First-principles data

beta-Si3N4, Ti-on-Si substitution (Ti_{Si}), charge -2, spin 1, about Cs symmetry, nucleus: Si with 4 N at 1.67 to 1.76 Å, 3.32 Å from the atom with the most spin, mean of 2 alike by r2SCAN on HSE06 geometries (remark: the isotropic part lacks core polarization) -> Si-29 contact hyperfine constant -16.3 MHz, anisotropic ²⁹Si hyperfine constant b (A∥ = a + 2b) -0.50 MHz
diamond cubic Si (space group Fd-3m), interstitial Sc, charge +2, spin 1/2, about C3v symmetry, nucleus: Si with 4 Si at 2.33 to 2.48 Å and 1 Sc at 2.49 Å, 2.49 Å from the atom with the most spin by DD-PBE0 on HSE06 geometries (remark: the isotropic part lacks core polarization) -> Si-29 contact hyperfine constant -69.6 MHz, anisotropic ²⁹Si hyperfine constant b (A∥ = a + 2b) -2.99 MHz
4H-SiC (space group P6_3mc), Cr-on-Si substitution (Cr_{Si}), 4H polytype, charge -1, spin 3/2, on the quasi-cubic site of Si, about Cs symmetry, nucleus: Si with 4 C at 1.86 to 1.90 Å, 3.05 Å from the atom with the most spin, mean of 2 alike by PBEsol on HSE06 geometries (remark: the isotropic part lacks core polarization) -> Si-29 contact hyperfine constant -11.1 MHz, anisotropic ²⁹Si hyperfine constant b (A∥ = a + 2b) -0.79 MHz
low quartz (SiO2), As–H complex (As_{Si}–H_{i}), charge +1, spin 1/2, about C1 symmetry, nucleus: Si with 4 O at 1.60 to 1.65 Å, 3.19 Å from the atom with the most spin by r2SCAN on HSE06 geometries (remark: this charge is never the stable one; the isotropic part lacks core polarization) -> Si-29 contact hyperfine constant -15.8 MHz, anisotropic ²⁹Si hyperfine constant b (A∥ = a + 2b) -1.46 MHz
sinoite (Si2N2O), N-on-O antisite (N_{O}), charge 0, spin 1/2, about Cs symmetry, nucleus: Si with 1 O at 1.62 Å and 3 N at 1.72 Å, 4.17 Å from the atom with the most spin, mean of 2 alike by hybrid DFT (HSE06) (remark: the isotropic part lacks core polarization) -> Si-29 contact hyperfine constant -4.50 MHz, anisotropic ²⁹Si hyperfine constant b (A∥ = a + 2b) -0.64 MHz
zinc-blende SiGe (space group F-43m), Fe interstitial (Fe_{i}), an ordered alloy, charge 0, spin 1, about Td symmetry, nucleus: Si with 4 Ge at 2.39 to 2.40 Å, 4.61 Å from the atom with the most spin, mean of 12 alike by r2SCAN on HSE06 geometries (remark: the isotropic part lacks core polarization) -> Si-29 contact hyperfine constant -3.83 MHz, anisotropic ²⁹Si hyperfine constant b (A∥ = a + 2b) -0.49 MHz